First-principles data

* tetragonal calcium yttrium aluminate (CaYAlO$_4$) in I4mm: r2SCAN meta-GGA volume 11.2 Å³ per atom
* orthorhombic LiZn$_2$CoMn$_2$O$_8$ in Cmc2$_1$: r2SCAN+U volume 9.7 Å³ per atom
* monoclinic BiNb$_2$O$_7$ in P2$_1$/c: r2SCAN+rVV10 volume 13.4 Å³ per atom
* monoclinic BaY$_3$Si$_2$ in C2/m: r2SCAN meta-GGA volume 32.3 Å³ per atom
* rhombohedral Fe$_3$GaAl in R-3m: r2SCAN meta-GGA volume 13.7 Å³ per atom
* Cu4VSe4 in P-43m: r2SCAN meta-GGA volume 19.3 Å³ per atom
* Ni15S32 in C2/m: r2SCAN meta-GGA volume 15.8 Å³ per atom
* ZrNbN2 in R-3m: r2SCAN meta-GGA volume 11.4 Å³ per atom
* CuMgCdInSe4 in I-4: r2SCAN+rVV10 volume 25.7 Å³ per atom
* monoclinic As$_{16}$O$_{41}$ in C2: r2SCAN meta-GGA volume 12.3 Å³ per atom
* triclinic YNiNbO$_5$ in P1: r2SCAN+U volume 11.7 Å³ per atom
* orthorhombic Li$_2$Mn$_2$GeO$_5$ in Cmc2$_1$: r2SCAN meta-GGA volume 11.5 Å³ per atom
* Sr2CuSbO6 in I4/m: r2SCAN+U volume 12.2 Å³ per atom
* tetragonal Au$_2$GeMoO$_6$ in P-4: r2SCAN meta-GGA volume 13.9 Å³ per atom
* orthorhombic GaSiSb in Imm2: r2SCAN+rVV10 volume 25.4 Å³ per atom
* GaZr2MoN5 in P21/c: r2SCAN meta-GGA volume 12.2 Å³ per atom